| Compound | Case | Method | Remark | Absolute value of the vacuum-level discontinuity across the film [eV] | Ionization energy shift with respect to the bare film (referenced to the bulk band edge, average of both faces) [eV] |
|---|---|---|---|---|---|
| a free-standing (001) film of 4 cation layers cut from monoclinic (P21/c) HfO2 | with 2 H2O taken up on each face per 26 Å² cell | r²SCAN+rVV10 | not checked against measurements; sensitive to the arrangement of H | 0.01 | -1.52 |